atomic carbon adsorbed on molybdenum (110) with iodine preadsorbed at 6.2 atoms/nm², 1.12 nm² cell; RPBE//rev-vdW-DF2 (remark: the same calculation in rev-vdW-DF2 missed its lab check on clean surfaces); formation energy w.r.t. CH4(g) + H2(g) 1.58 eV; change in adsorption energy relative to the clean surface (positive = weaker binding) 0.30 eV
Zr(CH3CH(CH2)CH3)Cp2Cl adsorbed on Al-terminated D023-ZrAl3(110); rev-vdW-DF2 (remark: this method missed its lab check); E_form using solid Zr and CH4, HCl and H2 gases as references 9.62 eV
CH2 adsorbed on Ir(111) precovered with 1.9 hfac per nm², 1.61 nm² cell, hfac: hexafluoroacetylacetonate; rev-vdW-DF2 (remark: this method missed its lab check on clean surfaces); formation energy w.r.t. CH4(g) + H2(g) 0.65 eV
SiHI2 adsorbed on the CH3O-precovered Si-terminated NbSi2(10-12) surface (7.8 CH3O/nm²), 1.53 nm² cell; rev-vdW-DF2 (remark: this method missed its lab check on clean surfaces; the surface itself rearranges; includes a transfer of charge that depends on the cell, and is probably overstated); E_f [HI(g)/SiH4(g)/H2(g) reference] -1.17 eV
adsorbed SiH2 on the Si-terminated (110) surface of Mo3Si at a preadsorbed Si coverage of 14.8 atoms nm⁻², 1.35 nm² cell; RPBE//rev-vdW-DF2 (remark: the same calculation in rev-vdW-DF2 missed its lab check on clean surfaces; the surface itself rearranges; an adsorbed state may be short-lived; the layer has a lower arrangement that the search missed); formation energy w.r.t. SiH4(g) + H2(g) -0.29 eV; change in adsorption energy relative to the clean surface (positive = weaker binding) 0.31 eV
Si-terminated IrSi(011) (axes b < a < c) with 19.1 Ir per nm² preadsorbed plus adsorbed atomic H, 1.57 nm² cell; optB88-vdW//rev-vdW-DF2 (remark: the same calculation in rev-vdW-DF2 missed its lab check on clean surfaces); ΔE_form, H2(g) reference -0.72 eV; change in adsorption energy relative to the clean surface (positive = weaker binding) -0.43 eV
vacant As site near the interface of Al2O3 with As-terminated In0.5Ga0.5As(001), 3.8 Å into the In0.5Ga0.5As from interface 1, the upper As-terminated (001) face of In0.5Ga0.5As against Al2O3, at a site bonded to 2 Ga + 2 In, Fermi level at the VBM of In0.5Ga0.5As, against grey As; HSE06 (remark: one site in one model; includes a wider rearrangement of the stack; not checked against measurements); E_form(q = +1) 2.13 eV; E_form(q = 0) 2.72 eV
O at an interstitial site in amorphous In-Ga-Zn oxide (In:Ga:Zn = 2:1:3 at. ratio), at a site where it rests at charge 0 as a peroxide ion, with O bonded to Zn at 2.01 Å, Ga at 2.13 Å, Zn at 2.39 Å, and O bonded to Zn at 1.98 Å, Zn at 2.09 Å, In at 2.50 Å, Fermi level at the conduction band minimum, against ½O2; r²SCAN (remark: a learned potential made the glass; not checked against measurements, and a related check on crystals missed; one site in one model; includes a lasting rearrangement of the glass); E_form, charge state -2 -0.11 eV
Rh(cyclo[C(CHCH3)CHCHCHCH])(cod) adsorbed on Rh(211), cod: 1,5-cyclooctadiene; rev-vdW-DF2 (remark: this method missed its lab check; a bond is so stretched that an adsorbate may be little more than its pieces; an adsorbate's ring lies on the surface, and has nearly left its metal; some starts fell apart, so it may be short-lived); reaction energy of formation from solid rhodium, gaseous CH4 and gaseous H2 11.18 eV
Hf(CH3O)(MeCp)2 adsorbed on Hf/N-terminated HfN(100); optB88-vdW//rev-vdW-DF2 (remark: the same calculation in rev-vdW-DF2 missed its lab check); E_form using solid Hf and CH4, H2O and H2 gases as references 8.46 eV
BH2 on ruthenium(0001) with a Me-amd precoverage of 3.1 per nm², 1.59 nm² cell, Me-amd: N,N'-dimethylacetamidinate; RPBE//rev-vdW-DF2 (remark: the same calculation in rev-vdW-DF2 missed its lab check on clean surfaces); formation energy w.r.t. BH3(g) + H2(g) -1.36 eV
cyclo[CH(SiI2)CHCHCHCH] adsorbed on Mo/Si-terminated tetragonal MoSi2(110); RPBE//rev-vdW-DF2 (remark: the same calculation in rev-vdW-DF2 missed its lab check; some starts fell apart, so it may be short-lived); formation energy (gas-phase reference states: HI, SiH4, CH4, H2) 4.07 eV
near-interfacial N atom occupying one C site in a stack of SiO2 on the polar planes of 4H-SiC, 3.9 Å into the 4H-SiC from interface 1, the Si face, (0001), of 4H-SiC against SiO2, at a site bonded to 4 Si, Fermi level at the VBM of 4H-SiC, against N2 molecules and graphite; HSE06 (remark: one site in one model; a charge may be bound only by the small cell; not checked against measurements); E_form(q = 0) 0.82 eV
CHN(CH)CH2CHN/CoSi2(110) with mixed Co/Si termination; r²SCAN+rVV10//rev-vdW-DF2 (remark: the same calculation in rev-vdW-DF2 missed its lab check); E_f [CH4(g)/NH3(g)/H2(g) reference] 5.68 eV
Zn on Si's site near the interface of amorphous SiO2 on amorphous InGaZnO4 (model 2), 1.9 Å into the amorphous SiO2 from interface 2, at a site bonded to 4 O, Fermi level at the VBM of amorphous InGaZnO4, against hcp Zn and Si; HSE06 (remark: one site in one model; includes a wider rearrangement of the stack; not converged with the cell's size; a hybrid's energy for a metal is a doubtful reference; not checked against measurements); E_form(q = -2) 10.75 eV
Al(CH3)2 on iodine-covered, Al-terminated θ-CuAl2(001) (I coverage 6.8 nm⁻²), 1.46 nm² cell; r²SCAN+rVV10//rev-vdW-DF2 (remark: the same calculation in rev-vdW-DF2 missed its lab check on clean surfaces); reaction energy of formation from solid aluminum, gaseous CH4 and gaseous H2 0.43 eV
interstitial oxygen near the interface between amorphous ZrO2 and the underlying amorphous Al2O3, 5.3 Å into the amorphous ZrO2 from interface 1, bonded to 3 Zr at charge +2, bonded to 3 Zr at charge -2, Fermi level at the VBM of amorphous ZrO2, against O2 molecules; r²SCAN (remark: one site in one model; the defect moves or rebonds away from this site; not converged with the cell's size; its depth differs with its charge; not checked against measurements); E_form(q = +2) 0.08 eV
interstitial oxygen close to the interface of a-HfO2 on 1L MoS2, 5.5 Å into the amorphous HfO2 from interface 1, bonded to 1 Hf + 1 O at charge +1, bonded to 3 Hf at charge -2, Fermi level at the VBM of monolayer MoS2, against O2 molecules; HSE06+D3(BJ) (remark: one site in one model; not checked against measurements); E_form(q = +1) 0.97 eV; E_form(q = 0) 0.93 eV
Si-terminated HfSi(210) slab with SiF2N(CH3)2 adsorbed (bulk axes b < c < a); RPBE//rev-vdW-DF2 (remark: the same calculation in rev-vdW-DF2 missed its lab check); formation energy relative to CH4(g), NH3(g), SiH4(g), HF(g) and H2(g) -0.69 eV
interstitial O in amorphous In-Ga oxide (In:Ga = 3:1), at a site where it rests at charge 0 as a peroxide ion, with O bonded to Ga at 2.07 Å, In at 2.25 Å, In at 2.61 Å, and O bonded to In at 2.05 Å, In at 2.19 Å, Fermi level at the conduction band minimum, against ½O2; HISS (remark: a learned potential made the glass; not checked against measurements, and a related check on crystals missed; one site in one model; includes a lasting rearrangement of the glass); E_form, charge state -2 -1.07 eV
N on O's site near the interface of amorphous HfO2 on amorphous InGa3Zn2O8, 1.5 Å into the amorphous InGa3Zn2O8 from interface 1, at a site bonded to 2 Ga + 1 Hf, Fermi level at the VBM of amorphous InGa3Zn2O8, against N2 molecules and O2 molecules; HSE06 (remark: one site in one model; includes a wider rearrangement of the stack; not converged with the cell's size; its depth differs with its charge; not checked against measurements); E_form(q = +5) -8.85 eV; E_form(q = +4) -6.37 eV
interstitial H at the interface between SiO2 and Si0.5Ge0.5(001) strained to the Si lattice, 4.0 Å into the Si0.5Ge0.5 from interface 2, bonded to 2 Si at charge +1, bonded to 1 Si at charge -1, Fermi level at the VBM of Si0.5Ge0.5, against H2 molecules; HISS (remark: one site in one model; not checked against measurements); E_form(q = 0) 1.72 eV; E_form(q = -1) 2.13 eV
vacant O site near the interface of amorphous Al2O3 on bixbyite-phase In2O3(001), 4.0 Å into the amorphous Al2O3 from interface 1, at a site bonded to 3 Al, Fermi level at the VBM of bixbyite In2O3, against O2 molecules; HISS (remark: one site in one model; not checked against measurements); E_form(q = +1) 2.39 eV; E_form(q = 0) 6.13 eV
Al(CH2CHCH2)(N(CH3)2) adsorbed on Al-terminated Ni2Al3(10-11); r²SCAN+rVV10//rev-vdW-DF2 (remark: the same calculation in rev-vdW-DF2 missed its lab check); E_form using solid Al and CH4, NH3 and H2 gases as references 2.75 eV
near-interface N vacancy in Al2SiO5/GaN(0001), 4.1 Å into the GaN from interface 1, the Ga face, (0001), of GaN against Al2SiO5, at a site bonded to 4 Ga, Fermi level at the VBM of GaN, against N2 molecules; HISS (remark: one site in one model; not checked against measurements); E_form(q = +3) -0.53 eV; E_form(q = +2) 0.31 eV; E_form(q = +1) 1.12 eV; E_form(q = 0) 4.61 eV; E_form(q = -1) 8.18 eV
Ge on Si's site near the interface of SiO2 on Si0.75Ge0.25(001) strained to Si, 5.5 Å into the amorphous SiO2 from interface 2, at a site bonded to 4 O, Fermi level at the VBM of Si0.75Ge0.25, against Ge and Si; HISS (remark: one site in one model; not checked against measurements); E_form(q = 0) 3.92 eV
O vacancy near the interface of orthorhombic Hf0.5Zr0.5O2(100) on amorphous Al2O3, 2.9 Å into the amorphous Al2O3 from interface 2, at a site bonded to 3 Al, Fermi level at the VBM of orthorhombic Hf0.5Zr0.5O2, against O2 molecules; r²SCAN (remark: one site in one model; not checked against measurements); E_form(q = +1) 2.93 eV; E_form(q = 0) 6.21 eV
Si(CH3)2 adsorbed on Al/Cu-terminated η2-CuAl(001) (axes b < c < a); RPBE//rev-vdW-DF2 (remark: the same calculation in rev-vdW-DF2 missed its lab check); E_f [CH4(g)/SiH4(g)/H2(g) reference] 0.75 eV
SiHI2 adsorbed on Si-terminated PtSi(011) (axes b < a < c) precovered with 4.4 PF3 per nm², 1.58 nm² cell; rev-vdW-DF2 (remark: this method missed its lab check on clean surfaces; the layer rearranges into a lower form than its reference; an adsorbed state may be short-lived; the search may have missed a lower arrangement of the layer); E_f [HI(g)/SiH4(g)/H2(g) reference] -1.99 eV; change in adsorption energy relative to the clean surface (positive = weaker binding) 0.65 eV
Al(CH3)Cl adsorbed on Al/Rh-terminated RhAl(110) precovered with 5.9 Al(CH3) per nm², 1.01 nm² cell; r²SCAN+rVV10//rev-vdW-DF2 (remark: the same calculation in rev-vdW-DF2 missed its lab check on clean surfaces); E_form using solid Al and CH4, HCl and H2 gases as references -2.07 eV; change in adsorption energy relative to the clean surface (positive = weaker binding) 0.19 eV
interstitial hydrogen near the interface between Al2O3 and Si(001), 0.1 Å into the Si from interface 1, the upper (001) face of Si against Al2O3, bonded to 1 O at charge +1, bonded to 1 Si at charge -1, Fermi level at the VBM of Si, against H2 molecules; r²SCAN (remark: one site in one model; not checked against measurements); E_form(q = +1) 0.43 eV; E_form(q = 0) 0.74 eV; E_form(q = -1) 1.17 eV
CH3N(CH3)CHC(CH2)O on a NiSi(010) surface terminated by both Ni and Si atoms (indexed with b < a < c); optB88-vdW//rev-vdW-DF2 (remark: the same calculation in rev-vdW-DF2 missed its lab check); formation energy (gas-phase reference states: CH4, H2O, NH3, H2) 3.26 eV